First-principles data

Calculations on neutral Cu at an interstitial site (Cuᵢ) in VY₆O₁₂ (No. 148) (38-atom host supercell, chemical potentials taken from the elemental phases) with r²SCAN yield a defect formation energy of -1.4 eV.
Calculations on a neutral Rb antisite on the Ag site (Rb(Ag)) in AgKRbP (No. 11) (32-atom host supercell, chemical potentials taken from the elemental phases) with MACE-MPA-0+D3(BJ) (machine-learned potential) yield a defect formation energy of 1.7 eV.
With LDA, we obtain for a neutral As antisite on the Al site (As(Al)) (next to 4 As) in Al₂In₅As₆Sb (No. 8) (28-atom host supercell, chemical potentials taken from the elemental phases) (remark: doubtful: it includes the strain energy of another functional's geometry) a defect formation energy of 2.1 eV.
With LDA, we obtain for a neutral Pt antisite on the Br site (Pt(Br)) in PtCs₂Cl₂Br₂ (No. 25) (28-atom host supercell, chemical potentials taken from the elemental phases) (remark: doubtful: it includes the strain energy of another functional's geometry) a defect formation energy of 5.8 eV.
With PBEsol, we obtain for the neutral Ba vacancy (V(Ba)) (site 1 of 2) in Fe₂YBa₃O₉ (No. 164) (30-atom host supercell, chemical potentials taken from the elemental phases) a defect formation energy of 8.0 eV.
Calculations on the neutral Au vacancy (V(Au)) (4-fold site) in AlAu₄P₁₀ (No. 160) (30-atom host supercell, chemical potentials taken from the elemental phases) with rMS-RPBEl (remark: doubtful: it includes the strain energy of another functional's geometry) yield a defect formation energy of 1.2 eV.
With r2SCAN+SOC, we obtain for neutral antisite K on the Rb sublattice in PdKRb2F6 (I4/m) (30 atoms per supercell, pure elements as reference) a defect formation energy of 0.1 eV.
With PBEsol, we obtain for a neutral Co antisite on the Ga site (Co(Ga)) in GaCo₃Sc₄ (No. 123) (32-atom host supercell, chemical potentials taken from the elemental phases) a defect formation energy of 1.0 eV.
With PBEsol, we obtain for a neutral native S interstitial (Sᵢ) in HgCd₆S₄Se₃ (No. 160) (42-atom host supercell, chemical potentials taken from the elemental phases) a defect formation energy of 1.2 eV.
With PBEsol, we obtain for the neutral Sr vacancy (V(Sr)) (9-fold site) in Ruddlesden-Popper Mn₂Sr₃O₇ (48-atom host supercell, chemical potentials taken from the elemental phases) (remark: not the ground state) a defect formation energy of 7.3 eV.
With r²SCAN, we obtain for a neutral Zn vacancy (site 1 of 2) in Mg3Cd2Zn2O7 (Cm) (42-atom cell, from the pure elements) a defect formation energy of 6.5 eV.
With TPSS, we obtain for the neutral Pb vacancy (V(Pb)) in NbPbO₃ (No. 221) (40-atom host supercell, chemical potentials taken from the elemental phases) (remark: doubtful: it includes the strain energy of another functional's geometry) a defect formation energy of -1.7 eV.
With MACE-MPA-0 (machine-learned potential), we obtain for the neutral N vacancy (V(N)) (next to 1 Ti and 5 Zr) in ordered Zr₀.₇₅Ti₀.₂₅N (No. 139) (32-atom host supercell, chemical potentials taken from the elemental phases) a defect formation energy of 3.0 eV.
With PBEsol, we obtain for a neutral native Ga interstitial (Gaᵢ) in Al₃GaIn₂Sb₆ (No. 156) (36-atom host supercell, chemical potentials taken from the elemental phases) (remark: doubtful) a defect formation energy of 1.4 eV.
With N12, we obtain for the neutral Si vacancy (V(Si)) (site 3 of 9) in ordered Sn₀.₀₆₂₅Ge₀.₁₂₅Si₀.₈₁₂₅ (No. 8) (32-atom host supercell, chemical potentials taken from the elemental phases) (remark: doubtful: it includes the strain energy of another functional's geometry) a defect formation energy of 3.6 eV.
Calculations on the neutral Zn vacancy (V(Zn)) (site 1 of 4) in Zn₈ScMg₃ (No. 156) (36-atom host supercell, chemical potentials taken from the elemental phases) with r²SCAN yield a defect formation energy of 0.9 eV.
Calculations on the neutral Al vacancy (V(Al)) in AlMoNbC (No. 186) (32-atom host supercell, chemical potentials taken from the elemental phases) with PET-MAD-S 1.6 (machine-learned potential) yield a defect formation energy of 3.0 eV.
Calculations on the neutral O vacancy (V(O)) (next to 1 Pb and 2 Ti) in PbTiO₄ (No. 109) (24-atom host supercell, chemical potentials taken from the elemental phases) with HSE06 (remark: doubtful: it includes the strain energy of another functional's geometry) yield a defect formation energy of 1.2 eV.
Calculations on the neutral O vacancy (V(O)) (site 1 of 2) in FeSb₂O₆ (No. 136) (36-atom host supercell, chemical potentials taken from the elemental phases) with optPBE-vdW (remark: doubtful: it includes the strain energy of another functional's geometry) yield a defect formation energy of 2.9 eV.
Calculations on neutral C at an interstitial site (Cᵢ) in Ga₂In₆Sr (No. 123) (36-atom host supercell, chemical potentials taken from the elemental phases) with r2SCAN+D3(BJ) (remark: doubtful: it includes the strain energy of another functional's geometry) yield a defect formation energy of 2.5 eV.
Calculations on the neutral Rb vacancy (V(Rb)) in rubidium trichlorostannate (No. 148) (30-atom host supercell, chemical potentials taken from the elemental phases) with r²SCAN yield a defect formation energy of 4.4 eV.
Calculations on neutral O at an interstitial site (Oᵢ) in SnGe₄SiN₈ (No. 216) (28-atom host supercell, chemical potentials taken from the elemental phases) with LDA (remark: doubtful: it includes the strain energy of another functional's geometry) yield a defect formation energy of -0.1 eV.
With r²SCAN, we obtain for the neutral Yb vacancy (V(Yb)) in CsCl-type PdYb (supercell of 32 atoms, under palladium-rich conditions) (remark: doubtful) a defect formation energy of 1.1 eV.
Calculations on the neutral H vacancy (V(H)) in barium hydride nitride (No. 160) (28-atom host supercell, chemical potentials taken from the elemental phases) with mBEEF (remark: doubtful: it includes the strain energy of another functional's geometry) yield a defect formation energy of 1.0 eV.